DFT results

We ran GGA-PBEsol on rhombohedral Ag₅Sn intermetallic (R32) and found that its ΔHf is -0.04 eV/atom. When hexagonal tantalum zirconium carbide TaZrC₂ (P6̄) is calculated with HSE (remark: doubtful: it includes the strain energy of another functional's geometry), the ΔHf is -0.06 eV/atom. When tetragonal iron cobalt sulfide FeCo₃S₄ (I4̄2m) is calculated with r2SCAN+D3(BJ) (remark: doubtful), the ΔHf is -0.49 eV/atom. When cubic iron gallium germanide FeGaGe (F4̄3m) is calculated with HSE, the ΔHf is 0.59 eV/atom. We ran r²SCAN on orthorhombic CuGaSTe (I2₁2₁2₁) and found that its ΔHf is -0.47 eV/atom. We ran HSE on monoclinic scandium indium gallium nitride Sc₂InGaN₄ (C2/m) and found that its ΔHf is -0.94 eV/atom. We ran GGA-PBEsol on tetragonal barium magnesium antimonide BaMg₂Sb₂ (I4/mmm) and found that its ΔHf is -0.75 eV/atom. We ran GGA-PBEsol on tetragonal Ni₂CuTi intermetallic (I4/mmm) and found that its ΔHf is -0.37 eV/atom. When orthorhombic gallium aluminum selenide GaAlSe₃ (Cmc2₁) is calculated with vdW-DF2, the ΔHf is -0.69 eV/atom. We ran AM05 on tetragonal AgCuCdSiSe₄ (I4̄) and found that its ΔHf is -0.35 eV/atom. We ran HSE on tetragonal FeCu₂Ga₄ intermetallic (I4/mmm) (remark: doubtful: a missing or small moment may come from starting with too little spin, or none) and found that its ΔHf is 0.10 eV/atom. When orthorhombic YRhPtAu intermetallic (Pmmm) is calculated with GGA-PBEsol, the ΔHf is -0.76 eV/atom.